DFT results

Sc$_{2}$RhIn in P4/mmm, tetragonal
functional: r2SCAN+rVV10
net moment: 0.00 μB per atom

La$_{2}$BiN in P4/nmm, tetragonal
functional: r2SCAN+rVV10
net moment: 0.00 μB per atom

Sc$_{4}$GeTe$_{3}$ in Cmmm, orthorhombic, gap: HSE06
functional: r2SCAN+rVV10, with independent particles
thickness for an optical density of 3 at 193 nm: 62 nm
film's refractive index n at 193 nm: 1.89
film's extinction coefficient k at 193 nm: 1.70

Ir3Ge7-type Mo$_{3}$Sb$_{7}$
functional: r2SCAN, from the optical spectrum
plasma energy of the free electrons: 2.32 eV

orthorhombic Sr$_{2}$Ge in Pnma, orthorhombic
functional: r2SCAN's bands fitted to HSE06's (with spin-orbit coupling)
band gap of the bands used, in HSE06 with spin-orbit coupling: 0.77 eV

Zr$_{2}$ZnIn$_{3}$ in Cmmm, orthorhombic
functional: DFT (PBEsol)
logarithmic mean energy of the phonons that couple: 15.1 meV
product of λ and the phonons' mean square energy: 81 meV²

La$_{4}$IrSe$_{3}$ in Cmmm, orthorhombic
functional: r2SCAN+rVV10, from the optical spectrum
plasma energy of the free electrons: 2.35 eV

Sr3Rh2O7 in I4/mmm
functional: r2SCAN, from the optical spectrum
plasma energy of the free electrons: 2.99 eV

AgZn$_{3}$InS$_{5}$ in P1, triclinic
functional: DFT (r2SCAN)
volume: 21.4 Å³ per atom

NbTcAl in P4/nmm, tetragonal
functional: DFT (r2SCAN)
density: 7.80 g/cm³
energy above competing phases: -18 meV/atom
cohesive energy: 5.90 eV/atom
states at Fermi level: 0.40 per eV per atom

Y$_{2}$RhSi in Amm2, orthorhombic
functional: r2SCAN, harmonic
lowest optical phonon at Γ (negative if imaginary) by r2SCAN: 97 cm⁻¹
highest phonon at Γ without the LO shift by r2SCAN: 308 cm⁻¹
lowest phonon among the waves that double the cell (negative if imaginary) by r2SCAN: 66 cm⁻¹
most imaginary phonon (negative, or 0 if there is none) by r2SCAN: 0 cm⁻¹
top of the phonon spectrum by r2SCAN: 316 cm⁻¹
mean phonon frequency by r2SCAN: 155 cm⁻¹

LiIr in P$\bar{6}$m2, hexagonal
functional: DFT (r2SCAN)
energy of formation: -0.26 eV per atom

ordered Sr$_{0.5}$Ca$_{0.5}$TiGeO$_{5}$ in P2$_{1}$, monoclinic
functional: r2SCAN+rVV10
shear modulus: 42 GPa
Young's modulus: 113 GPa

Na$_{4}$CuO$_{3}$ in Cc, monoclinic
functional: hybrid DFT (HSE06)
free path beyond which half of the heat is carried at 300 K by the Boltzmann equation in HSE06: 2.6 nm
share of the heat-carrying phonons' scattering that is by four-phonon collisions at 300 K by the Boltzmann equation in HSE06: 25.1 %

BaZnSiO4 in P63, (11-21) surface
functional: r2SCAN+rVV10
remark: perhaps lowered by a distortion
surface energy: 1.28 J/m²

ordered Mg$_{0.2}$Hg$_{0.4}$Cd$_{0.4}$Te in I$\bar{4}$m2, tetragonal, (1 0 0) face
functional: r2SCAN+rVV10
surface energy: 0.35 J/m²